| formula | space group | system | theory | remark | result | observed |
|---|---|---|---|---|---|---|
| Ge4SSeTe2 | R-3m | at 1.5 GPa | LDA | - | mean atomic volume 22.6 Å³/atom | - |
| CoPt2Pd | P4/mmm | - | PET-OMat-S (machine-learned potential) | without LO-TO splitting | maximum zone-center phonon frequency (no LO-TO splitting) 234 cm-1 | - |
| Sr2PtAu | P4/mmm | - | PET-OMat-S (machine-learned potential) | - | C44 19.93 GPa; Poisson's ratio (Voigt–Reuss–Hill average) 0.299; v_L (polycrystal) 2.895 km s⁻¹; transverse elastic wave velocity in the polycrystal 1.549 km s⁻¹; θ_D from elastic constants 172.1 K | - |
| Na2MgSiTe4 | I-42m | - | r²SCAN | - | lowest ω_opt(Γ) (< 0 if imaginary) 53.81 cm-1 | - |
| BeZnS2 | R3m | under biaxial strain of +1.6% in the (0001) plane | r2SCAN-L | - | strain energy 4.270 meV per atom; average in-plane stress (tensile positive) 2.698 GPa | - |
| MgCaGe2P4 | I-4 | - | PBEsol | doubtful: the cell is unstable against strain in DFT | C11 129.7 GPa; C12 52.61 GPa; C13 45.82 GPa; C33 35.49 GPa; C44 26.77 GPa | - |
| Eu4MgSe2Te3 | R3m | - | r²SCAN | without LO-TO splitting | maximum zone-center phonon frequency (no LO-TO splitting) 217 cm-1 | - |
| hcp Co | - | uniaxially strained by +2% along [1-100], zero transverse strain | HSE06 | doubtful: it relaxed to a cell whose proportions differ from the given one's by over 8% | calculated VBM–CBM gap 0.00 eV | unstrained Co (P63/mmc): band gap 0 eV (a metal, no gap) |